Calculated properties

r²SCAN+D3(BJ)-ATM run on Bi2LuO4F [C2/m] finished: energy of formation = -2.31 eV per atom
LDA run on SnHgF6 [R-3, No. 148] finished: energy of formation = -2.28 eV per atom
BEEF-vdW run on SnCuNi2 [I-4m2, No. 119] finished: energy of formation = -0.09 eV per atom
r2SCAN run on ZnAg2Sr [R3m, No. 160] finished: energy of formation = -0.19 eV per atom
WC run on AuAgLa2 [R-3m, No. 166] finished: energy of formation = -0.27 eV per atom
r2SCAN run on GaInSbAs [Pmc2_1, No. 26] finished: energy of formation = -0.27 eV per atom
RPA@r²SCAN run on Sn2Ni [Fm-3m, No. 225] finished: energy of formation = -0.18 eV per atom
LDA run on anatase-type tin dioxide (remark: doubtful: it includes the strain energy of another functional's geometry) finished: energy of formation = -1.95 eV per atom [observed: SnO2 (cassiterite, P42/mnm): formation enthalpy -581 kJ/mol (298 K)]